{"formula": "low quartz (SiO₂)", "case": "nearest-neighbor S_O–B_Si pair, charge 0, C1 symmetry, local vibrational mode: the highest of 4, mainly a stretch of O-B", "xc": "PBEsol at r²SCAN's lattice", "remark": "its lab check passed, but had no case like this", "ν_harm [cm^-1]": 1227}
{"formula": "otherwise H-passivated Si(001)-(2×1) surface", "case": "band of the rock of GeH3 bonded to Si (mixed with the rock of GeH3 bonded to Ge; motion of the slab's own bonds; 2 modes per cell) at the reacting site after the step Ge2H6(g) → GeH3* + GeH3* (at neighbouring atoms of two dimers in one row (bare Si and bare Ge)), 2.4 nm² supercell", "xc": "rev-vdW-DF2", "remark": "the product may have lower forms", "intensity-weighted harmonic frequency ΣI_iω_i/ΣI_i [cm^-1]": 454}
{"formula": "4H-SiC", "case": "nearest-neighbor Fᵢ–Al_Si pair, 4H polytype, charge 0, Cs symmetry, local vibrational mode: the highest of 4, mainly a stretch of C-F", "xc": "r²SCAN", "remark": "may lie within the host's longitudinal optical band", "ν_harm [cm^-1]": 977}
{"formula": "otherwise H-terminated Si₀.₂₅Ge₀.₇₅(001)-(2×1)", "case": "band of the Si-Ge stretch of GeH3 bonded to Si (mixed with the motion of the slab's own bonds; 2 modes per cell) at the reacting site after the step Ge2H6(g) → GeH3* + GeH3* (at the two atoms of one dimer (bare Si and bare Si)), 2.5 nm² supercell", "xc": "r²SCAN+rVV10", "remark": "the product may have lower forms", "intensity-weighted harmonic frequency ΣI_iω_i/ΣI_i [cm^-1]": 414}
{"formula": "otherwise H-covered Ge(110)", "case": "band of the Ge-H stretch of GeH bonded to three Ge (2 modes per cell) at the reacting site after the step GeH4(g) → GeH3* + H* (at two bonded surface atoms (bare Ge and bare Ge)), 1.4 nm² cell", "xc": "GGA-PBEsol", "remark": "the product may have lower forms", "intensity-weighted harmonic frequency ΣI_iω_i/ΣI_i [cm^-1]": 1980}
{"formula": "gaseous SnFBr⁻", "case": "doublet, anion of: bromofluorotin", "xc": "ωB97X-D3(BJ)", "harmonic frequency 1 of 3 (lowest to highest) [cm^-1]": 116, "harmonic frequency 2 of 3 (lowest to highest) [cm^-1]": 196, "harmonic frequency 3 of 3 (lowest to highest) [cm^-1]": 487}
{"formula": "β-Si₃N₄", "sg": "No. 176", "case": "nearest-neighbor Hf_Si–C_Si pair, charge 0, C1 but nearly Cs symmetry, local vibrational mode: the 2nd highest of 2", "xc": "r²SCAN", "remark": "may lie within the host's longitudinal optical band", "ν_harm [cm^-1]": 1181, "harmonic LVM frequency (defect carbon as ¹³C instead of ¹²C) [cm^-1]": 1158}
{"formula": "bixbyite In₂O₃", "case": "nearest-neighbor W_In–C_O pair, charge +3, C1 symmetry, local vibrational mode: the highest of 2 found about its light atoms, mainly a stretch of W-C", "xc": "HSE06 at r²SCAN's lattice", "remark": "its lab check passed, but had no case like this", "ν_harm [cm^-1]": 940}
{"formula": "hydroxylated (-111)-oriented monoclinic HfO₂ surface with 2.3 × 10¹⁴ terminal and 2.3 × 10¹⁴ bridging OH per cm²", "case": "band of the antisymmetric Hf-O stretch of O bonded to two Hf (mixed with the skeletal bend at Hf bonded to seven O; one mode per cell) at the reacting site before the step (O)2HfCl2* + H2O → (O)2HfCl(OH)* + HCl (earlier: HfCl4 binds at O-H and loses Cl as HCl, then the grafted group loses Cl as HCl to another O-H), 1.3 nm² supercell", "xc": "GGA-PBEsol", "remark": "such values missed their lab check in r2SCAN+rVV10", "ν̃_harm [cm^-1]": 756}
{"formula": "gaseous SnHBr2⁺", "case": "singlet, cation of: dibromohydridotin", "xc": "ωB97X-D3(BJ)", "harmonic frequency 1 of 6 (lowest to highest) [cm^-1]": 79, "harmonic frequency 2 of 6 (lowest to highest) [cm^-1]": 299, "harmonic frequency 3 of 6 (lowest to highest) [cm^-1]": 346, "harmonic frequency 4 of 6 (lowest to highest) [cm^-1]": 388, "harmonic frequency 5 of 6 (lowest to highest) [cm^-1]": 539, "harmonic frequency 6 of 6 (lowest to highest) [cm^-1]": 2061}
{"formula": "gaseous NF2", "case": "name: nitrogen difluoride", "xc": "ωB97X-D3(BJ)", "harmonic frequency 1 of 3 (lowest to highest) [cm^-1]": 598, "harmonic frequency 2 of 3 (lowest to highest) [cm^-1]": 1005, "harmonic frequency 3 of 3 (lowest to highest) [cm^-1]": 1149}
{"formula": "hydroxyl-terminated α-Al₂O₃(0001) (15.3 μ-OH/nm²)", "case": "band of the bend of OH bonded to two Al (the lower in wavenumber of 2 such; one mode per cell) at the reacting site before the step O-H* + SiH3(NSi2H6) → O-SiH3* + disilazane, 1.4 nm² supercell", "xc": "r²SCAN+rVV10", "remark": "such values missed their lab check in r2SCAN+rVV10; less sure, as it couples to atoms that were held", "ν̃_harm [cm^-1]": 778, "harmonic wavenumber with deuterium substituted for hydrogen [cm^-1]": 618}
{"formula": "2H-WSe2", "sg": "P63/mmc", "case": "O on Se's site next to a vacancy of W, 2H polytype, at the measured lattice, charge 0, Cs symmetry, local vibrational mode: the 2nd highest of 4, an asymmetric W-O-W stretch", "xc": "RPBE", "remark": "the ground state's spin is unsure", "ν_harm [cm^-1]": 431}
{"formula": "gaseous RhBr2", "case": "name: rhodium dibromide", "xc": "ωB97X-D3(BJ)", "harmonic frequency 1 of 4 (lowest to highest) [cm^-1]": 46, "harmonic frequency 2 of 4 (lowest to highest) [cm^-1]": 46, "harmonic frequency 3 of 4 (lowest to highest) [cm^-1]": 221, "harmonic frequency 4 of 4 (lowest to highest) [cm^-1]": 336}
{"formula": "gaseous BiH3", "case": "name: bismuth trihydride", "xc": "ωB97X-D3(BJ)", "harmonic frequency 1 of 6 (lowest to highest) [cm^-1]": 784, "harmonic frequency 2 of 6 (lowest to highest) [cm^-1]": 803, "harmonic frequency 3 of 6 (lowest to highest) [cm^-1]": 804, "harmonic frequency 4 of 6 (lowest to highest) [cm^-1]": 1886, "harmonic frequency 5 of 6 (lowest to highest) [cm^-1]": 1892, "harmonic frequency 6 of 6 (lowest to highest) [cm^-1]": 1892}
{"formula": "InGaZnO4", "sg": "P2/m", "case": "Ga on Zn's site next to interstitial O, Ga and Zn ordered in rows, charge -1, C1 symmetry, local vibrational mode: the only one found about its light atoms", "xc": "r²SCAN", "remark": "its lab check passed, but had no case like this; further local modes may be missing", "ν_harm [cm^-1]": 925, "¹⁸O-labelled mode wavenumber in the harmonic approximation (label replacing the ¹⁶O of the defect) [cm^-1]": 892}
{"formula": "gaseous H2Se⁺", "case": "doublet, cation of: hydrogen selenide", "xc": "ωB97X-D3(BJ)", "harmonic frequency 1 of 3 (lowest to highest) [cm^-1]": 1066, "harmonic frequency 2 of 3 (lowest to highest) [cm^-1]": 2424, "harmonic frequency 3 of 3 (lowest to highest) [cm^-1]": 2428}
{"formula": "gaseous BaF2", "case": "name: barium difluoride", "xc": "ωB97X-D3(BJ)", "harmonic frequency 1 of 3 (lowest to highest) [cm^-1]": 94, "harmonic frequency 2 of 3 (lowest to highest) [cm^-1]": 424, "harmonic frequency 3 of 3 (lowest to highest) [cm^-1]": 447}
{"formula": "cubic Y₂O₃", "sg": "No. 206", "case": "Hᵢ defect, charge +1, C1 symmetry, local vibrational mode: the highest of 3, mainly a stretch of O-H", "xc": "HSE06 at r²SCAN's lattice", "remark": "rough, as the stretch pulls hard on its neighbours", "ν_harm [cm^-1]": 3365}